Q: What does HSE06 on r2SCAN geometries give for an O atom (bonded to 2 In, 1 Ga and 1 Zn; 2.36 Å from the defect) at an O vacancy (charge 0; the missing O was bonded to 2 In and 1 Ga; nearest metals In at 1.9 Å, In at 2.0 Å, Ga at 2.9 Å, Zn at 3.9 Å and Zn at 4.0 Å) in InGaZnO4 in a low-density amorphous state at 5.53 g/cm³ (remark: such values missed their lab check; a learned potential made the glass; the sign means little, as η is near 1)?
A: The quadrupole coupling C_Q of ¹⁷O is -2.88 MHz.

Q: What does LAK on r2SCAN geometries give for an O atom (bonded to 2 In and 2 Ga at 1.87 to 2.29 Å) in amorphous InGaO_x (In/Ga = 1/1) (defect-free, melt-quenched sample 4) (remark: such values missed their lab check; a learned potential made the glass)?
A: The quadrupole coupling C_Q of ¹⁷O is 3.02 MHz.

Task: estimate the LAK on r2SCAN geometries result for an O atom (bonded to 3 In and 1 Zn; 3.69 Å from the defect) at an O vacancy (charge +2; the missing O was bonded to 2 In and 2 Zn; nearest metals In at 2.2 Å, In at 2.3 Å, Zn at 2.4 Å, Zn at 2.8 Å and Zn at 3.0 Å) in amorphous oxide with a metal composition of In:Ga:Zn = 3:1:1 (remark: such values missed their lab check; a learned potential made the glass).
Answer: quadrupole coupling C_Q of ¹⁷O -2.06 MHz

Q: What does r2SCAN give for an O atom (bonded to 2 In and 1 Ga; 2.92 Å from the defect) at an O vacancy holding one H (charge +1; as H on metal; the missing O was bonded to 2 In and 1 Ga; nearest metals In at 1.9 Å, In at 2.1 Å, Ga at 2.6 Å, Ga at 3.1 Å and Ga at 3.3 Å) in amorphous InGaO_x (In/Ga = 2/1) (remark: such values missed their lab check; a learned potential made the glass)?
A: The quadrupole coupling C_Q of ¹⁷O is 5.39 MHz and the field-gradient asymmetry η is 0.73.

Task: estimate the LAK on r2SCAN geometries result for an O atom (bonded to 3 In; 3.17 Å from the defect) at an O vacancy (charge 0; the missing O was bonded to 2 In and 2 Zn; nearest metals Zn at 1.8 Å, In at 1.9 Å, Zn at 2.2 Å, In at 2.5 Å and In at 2.9 Å) in amorphous oxide with a metal composition of In:Ga:Zn = 2:1:2 (remark: such values missed their lab check; a learned potential made the glass; it may ionize in a larger cell).
Answer: quadrupole coupling C_Q of ¹⁷O 4.37 MHz

Q: What does HSE06 on r2SCAN geometries give for an O atom (bonded to 1 In, 1 Ga and 1 Zn; 3.87 Å from the defect) at interstitial H (charge -1; as H on metal; nearest metals In at 1.8 Å, Zn at 2.0 Å, In at 2.8 Å, Ga at 2.9 Å and Zn at 3.2 Å) in amorphous oxide with a metal composition of In:Ga:Zn = 1:3:2 (remark: such values missed their lab check; a learned potential made the glass; usually not the lowest form at this charge)?
A: The quadrupole coupling C_Q of ¹⁷O is 3.82 MHz.

Task: estimate the HSE06 on r2SCAN geometries result for an O atom (bonded to 2 In and 1 Ga; 3.63 Å from the defect) at an O vacancy (charge 0; the missing O was bonded to 2 In and 2 Zn; nearest metals In at 1.7 Å, In at 2.2 Å, Zn at 2.2 Å, Zn at 2.6 Å and In at 3.4 Å) in amorphous oxide with a metal composition of In:Ga:Zn = 4:2:3 (remark: such values missed their lab check; a learned potential made the glass).
Answer: quadrupole coupling C_Q of ¹⁷O -3.92 MHz

Task: estimate the LAK on r2SCAN geometries result for an O atom (bonded to 2 In and 1 Ga; 2.67 Å from the defect) at interstitial H (charge -1; as H on metal; nearest metals In at 1.8 Å, In at 1.9 Å, Ga at 2.8 Å, Ga at 3.0 Å and Ga at 3.7 Å) in amorphous InGaO_x (In/Ga = 3/1) (remark: such values missed their lab check; a learned potential made the glass; usually not the lowest form at this charge).
Answer: quadrupole coupling C_Q of ¹⁷O 4.95 MHz

Q: What does r2SCAN give for an O atom (bonded to 3 In at 2.07 to 2.15 Å) in amorphous In2O3 (defect-free, quenched sample 4) (remark: such values missed their lab check; a learned potential made the glass)?
A: The quadrupole coupling C_Q of ¹⁷O is 4.84 MHz and the field-gradient asymmetry η is 0.35.

Task: estimate the HSE06 on r2SCAN geometries result for an O atom (bonded to 1 In and 2 Ga at 1.84 to 2.15 Å) in amorphous oxide with a metal composition of In:Ga:Zn = 2:2:1 (defect-free, melt-quenched sample 1) (remark: such values missed their lab check; a learned potential made the glass).
Answer: quadrupole coupling C_Q of ¹⁷O 6.70 MHz

Q: What does HSE06 on r2SCAN geometries give for an O atom (bonded to 3 In; 3.26 Å from the defect) at interstitial H (charge -1; as a hydroxyl; nearest metals Ga at 2.4 Å, In at 2.8 Å, In at 3.0 Å, In at 3.1 Å and In at 3.1 Å) in amorphous oxide with a metal composition of In:Ga:Zn = 10:1:1 (remark: such values missed their lab check; a learned potential made the glass; metals trap two of the electrons, and in HSE06 such forms are almost never as stable as charge +1; includes a lasting rearrangement of the glass)?
A: The quadrupole coupling C_Q of ¹⁷O is 6.13 MHz.

Q: What does r2SCAN give for an O atom (bonded to 3 Ga; 2.64 Å from the defect) at an O vacancy holding one H (charge +1; as H on metal; the missing O was bonded to 3 Ga; nearest metals Ga at 1.7 Å, Ga at 2.5 Å, Ga at 2.6 Å, Ga at 3.6 Å and Ga at 3.6 Å) in a-Ga2O3 (remark: such values missed their lab check; a learned potential made the glass; includes a lasting rearrangement of the glass)?
A: The quadrupole coupling C_Q of ¹⁷O is 6.34 MHz and the field-gradient asymmetry η is 0.18.

Q: What does HSE06 on r2SCAN geometries give for an O atom (neighbours Zn at 1.92 Å (which has 4 O), Zn at 2.02 Å (4 O), In at 2.13 Å (6 O), Zn at 2.45 Å (5 O); 2.28 Å from the defect) at an O vacancy (charge 0; the missing O was bonded to 1 In and 3 Zn; nearest metals In at 1.5 Å, Zn at 1.7 Å, Zn at 2.4 Å, Zn at 2.4 Å and In at 3.4 Å) in amorphous InZnO_x (In/Zn = 1/1) (remark: such values missed their lab check; a learned potential made the glass; the sign means little, as η is near 1)?
A: The quadrupole coupling C_Q of ¹⁷O is 2.90 MHz and the field-gradient asymmetry η is 0.90.

Task: estimate the HSE06 on r2SCAN geometries result for an O atom (bonded to 3 In; to 4 In without the defect; 3.22 Å from the defect) at an O vacancy holding one H (charge +1; as H on metal; the missing O was bonded to 1 In, 1 Ga and 1 Zn; nearest metals Ga at 1.8 Å, Zn at 2.0 Å, In at 2.5 Å, Zn at 3.3 Å and In at 3.8 Å) in amorphous oxide with a metal composition of In:Ga:Zn = 5:1:6 (remark: such values missed their lab check; a learned potential made the glass).
Answer: quadrupole coupling C_Q of ¹⁷O 4.37 MHz

Q: What does HSE06 on r2SCAN geometries give for an O atom (bonded to 1 In and 3 Zn at 1.99 to 2.17 Å) in amorphous InZnO_x (In/Zn = 1/3) (defect-free, melt-quenched sample 3) (remark: such values missed their lab check; a learned potential made the glass)?
A: The quadrupole coupling C_Q of ¹⁷O is -2.54 MHz.

Task: estimate the HSE06 on r2SCAN geometries result for an O atom (bonded to 1 In and 3 Zn; 2.60 Å from the defect) at an O vacancy (charge +2; the missing O was bonded to 2 In and 2 Zn; nearest metals Zn at 1.9 Å, In at 2.2 Å, In at 2.3 Å, Zn at 2.5 Å and In at 3.6 Å) in amorphous oxide with a metal composition of In:Ga:Zn = 3:1:2 (remark: such values missed their lab check; a learned potential made the glass).
Answer: quadrupole coupling C_Q of ¹⁷O -1.94 MHz

Task: estimate the LAK on r2SCAN geometries result for an O atom (bonded to 4 Zn; 2.70 Å from the defect) at an O vacancy holding two H (charge 0; as two H on metals; the missing O was bonded to 4 Zn; nearest metals Zn at 1.7 Å, Zn at 1.8 Å, Zn at 2.8 Å, Zn at 2.9 Å and Zn at 3.7 Å) in amorphous Ga-Zn oxide (Ga:Zn = 1:5) (remark: such values missed their lab check; a learned potential made the glass).
Answer: quadrupole coupling C_Q of ¹⁷O 1.30 MHz

Task: estimate the LAK on r2SCAN geometries result for an O atom (bonded to 2 Ga and 1 Zn; 3.14 Å from the defect) at an O vacancy holding two H (charge +2; as one H on metal and a hydroxyl; the missing O was bonded to 1 In and 3 Zn; nearest metals Zn at 1.9 Å, Zn at 2.0 Å, Zn at 2.4 Å, In at 2.6 Å and Ga at 3.1 Å) in amorphous oxide with a metal composition of In:Ga:Zn = 1:1:4 (remark: such values missed their lab check; a learned potential made the glass).
Answer: quadrupole coupling C_Q of ¹⁷O 5.15 MHz

Q: What does LAK on r2SCAN geometries give for an O atom (bonded to 1 In and 2 Ga; to 2 In and 2 Ga without the defect; 2.37 Å from the defect) at an O vacancy holding one H (charge +1; as H on metal; the missing O was bonded to 2 In and 1 Ga; nearest metals Ga at 1.7 Å, In at 2.1 Å, In at 3.3 Å, In at 3.5 Å and Ga at 3.6 Å) in amorphous In-Ga-Zn oxide (In:Ga:Zn = 2:3:1) (remark: such values missed their lab check; a learned potential made the glass)?
A: The quadrupole coupling C_Q of ¹⁷O is -2.33 MHz.

Task: estimate the r2SCAN result for an O atom (bonded to 2 In and 2 Zn; 3.64 Å from the defect) at an O vacancy holding two H (charge +2; as one H on metal and a hydroxyl; the missing O was bonded to 3 In and 1 Zn; nearest metals Zn at 1.9 Å, In at 2.1 Å, In at 2.2 Å, In at 2.4 Å and In at 3.6 Å) in amorphous oxide with a metal composition of In:Ga:Zn = 4:1:1 (remark: such values missed their lab check; a learned potential made the glass).
Answer: quadrupole coupling C_Q of ¹⁷O 2.18 MHz and field-gradient asymmetry η 0.67

Q: What does r2SCAN with semicore states give for an O atom (bonded to 2 In, 1 Ga and 1 Zn at 2.02 to 2.22 Å) in amorphous In-Ga-Zn oxide (In:Ga:Zn = 2:1:1) (defect-free, quenched sample 4) (remark: such values missed their lab check; a learned potential made the glass)?
A: The quadrupole coupling C_Q of ¹⁷O is -1.17 MHz.

Q: What does LAK on r2SCAN geometries give for an O atom (bonded to 1 In, 1 Ga and 2 Zn at 1.81 to 2.19 Å) in amorphous oxide with a metal composition of In:Ga:Zn = 1:1:2 (defect-free, melt-quenched sample 1) (remark: such values missed their lab check; a learned potential made the glass)?
A: The quadrupole coupling C_Q of ¹⁷O is -2.01 MHz.

Task: estimate the r2SCAN result for an O atom (bonded to 1 In, 1 Ga and 1 Zn; to 1 In and 2 Zn without the defect; 1.80 Å from the defect) at an O vacancy (charge +2; the missing O was bonded to 2 Ga and 1 Zn; nearest metals Ga at 1.8 Å, Zn at 2.0 Å, Ga at 2.7 Å, Zn at 3.0 Å and Zn at 3.5 Å) in amorphous oxide with a metal composition of In:Ga:Zn = 1:3:6 (remark: such values missed their lab check; a learned potential made the glass; includes a lasting rearrangement of the glass).
Answer: quadrupole coupling C_Q of ¹⁷O 5.79 MHz and field-gradient asymmetry η 0.66

Q: What does r2SCAN give for an O atom (bonded to 2 In and 2 Zn at 1.99 to 2.26 Å) in amorphous oxide with a metal composition of In:Ga:Zn = 5:1:3 (defect-free, melt-quenched sample 3) (remark: such values missed their lab check; a learned potential made the glass)?
A: The quadrupole coupling C_Q of ¹⁷O is -3.06 MHz and the field-gradient asymmetry η is 0.22.

Q: What does r2SCAN give for an O atom (bonded to 2 Ga and 1 Zn; 3.20 Å from the defect) at an O vacancy (charge +2; the missing O was bonded to 2 Ga and 1 Zn; nearest metals Ga at 1.9 Å, Ga at 2.0 Å, Zn at 2.2 Å, Zn at 3.1 Å and Ga at 3.2 Å) in amorphous Ga-Zn oxide (Ga:Zn = 1:1) (remark: such values missed their lab check; a learned potential made the glass)?
A: The quadrupole coupling C_Q of ¹⁷O is 5.22 MHz and the field-gradient asymmetry η is 0.37.

Task: estimate the LAK on r2SCAN geometries result for an O atom (bonded to 1 In, 1 Ga and 1 Zn; 2.90 Å from the defect) at an O vacancy (charge 0; the missing O was bonded to 2 In and 2 Ga; nearest metals In at 2.1 Å, In at 2.1 Å, Ga at 2.1 Å, Ga at 2.4 Å and In at 3.5 Å) in amorphous In-Ga-Zn oxide (In:Ga:Zn = 3:2:1) (remark: such values missed their lab check; a learned potential made the glass).
Answer: quadrupole coupling C_Q of ¹⁷O 4.23 MHz

Q: What does HSE06 on r2SCAN geometries give for an O atom (bonded to 1 Ga and 2 Zn at 1.81 to 1.99 Å) in amorphous GaZnO_x (Ga/Zn = 1/2) (defect-free, melt-quenched sample 2) (remark: such values missed their lab check; a learned potential made the glass; the sign means little, as η is near 1)?
A: The quadrupole coupling C_Q of ¹⁷O is -3.11 MHz.